Calculated properties

DFT-HSE06 predicts that the cadmium zinc tungsten oxide Cd2ZnWO6 (P21/c) has a shortest center-to-vertex distance in the Cd coordination polyhedron of 2.248 Å and a d_max from Cd to its first coordination shell of 2.790 Å.